Measurements on TiO2 (anatase, I41/amd) find an electron mass of 1 m_e (approximate). Calculations on rutile (titanium(IV) oxide) with mBJ (remark: doubtful) yield an electron effective mass of 0.85 electron masses.

With MACE-MPA-0+D3(BJ) (machine-learned potential), we obtain for Ba2SrTi3O9 (space group Cm) (-1% biaxial strain in the (001) plane) an energy relative to the unstrained cell of 2.490 meV/atom and a mean in-plane stress, positive in tension of -3.216 GPa.

Calculations on SrEuS2 (space group P4/mmm) with PBE+U yield a largest spin moment on one atom of 6.727 μB.

Calculations on ScBe5 (space group P6/mmm) (-0.5% biaxial strain in the (0001) plane) with PET-MAD-S 1.6 (machine-learned potential) yield an energy relative to the unstrained cell of 0.422 meV/atom and a mean in-plane stress, positive in tension of -1.316 GPa.

With SevenNet-0 (machine-learned potential), we obtain for NiCoHf3Si3 (space group Amm2) a formation energy of -0.9 eV per atom.

With DFT-PBEsol, we obtain for AgMg (space group Pm-3m) (on the lattice of YAg) a density of states within about 0.2 eV of the Fermi level of 0.331 states/eV per atom, a mean Fermi velocity of 12.75 10⁵ m/s, a shear modulus (Hill average) of 11.95 GPa, a Young's modulus (Hill average) of 28.19 GPa, an elastic constant C11 of 21.50 GPa and an elastic constant C12 of 11.27 GPa.

With PET-OMat-S (machine-learned potential), we obtain for InGaAl5As7 (space group Cm) (+2% uniaxial strain along [010]) a volume of 25 Å³ per atom.

With DFT-PBEsol, we obtain for ordered ZnSe0.8Te0.2 (space group I-4m2) (+4.5% shear strain between [110] and [001]) a hole mass (harmonic mean over directions) of 0.221 m_e, an energy relative to the unstrained cell of 5.530 meV/atom and a shear stress of 1.671 GPa.

Calculations on hcp strontium (space group P6_3/mmc) with DFT-PBEsol yield a density of states within about 0.2 eV of the Fermi level of 1.369 states/eV per atom, a mean Fermi velocity of 2.466 10⁵ m/s, a Drude plasma energy (mean over directions) of 2.148 eV, a Drude plasma energy (in the basal plane) of 1.993 eV, a Drude plasma energy (along c) of 2.430 eV and a resistivity times mean free path, ρλ (mean over directions) of 30.52 10⁻¹⁶ Ω m².

Calculations on CoP (cobalt monophosphide) (space group Pnma) with DFT-PBEsol yield a density of states within about 0.2 eV of the Fermi level of 0.517 states/eV per atom.

With PBEsol+SOC, we obtain for ReWTaP3 (space group Cm) a density of states within about 0.2 eV of the Fermi level of 0.417 states/eV per atom.

Calculations on BaSrGa8 (space group C2/m) with PET-MAD-S 1.6 (machine-learned potential) (remark: without LO-TO splitting) yield a highest zone-center phonon of 219 cm⁻¹.